Calculated properties

## hexagonal LiCaP (space group P6_3/mmc, No. 194)
rev-vdW-DF2 results
conduction-band effective mass: 0.50 m0

## triclinic In3AlN2PAs (space group P1, No. 1)
DFT (PBEsol) results
largest normal-mode wavenumber at the simulation cell's Brillouin-zone center: 644.2 cm^-1
formation energy referenced to the I-4 phases of In4N2PAs and Al4N2PAs: -5.484 meV atom⁻¹

## trigonal ordered Ga0.75Al0.25As0.5Sb0.5 (space group P3m1, No. 156), -2% biaxial strain in the (11-20) plane
DFT (PBEsol) results
lowest Γ-point phonon frequency excluding acoustic modes (imaginary reported as negative): 32.48 cm^-1

## tetragonal NiWTi2 (space group P4/mmm, No. 123)
DFT (r2SCAN) results
mean density of states in a window of roughly ±0.2 eV centred on EF: 0.863 states/eV per atom
Fermi-surface average of vF: 3.514 10⁵ m/s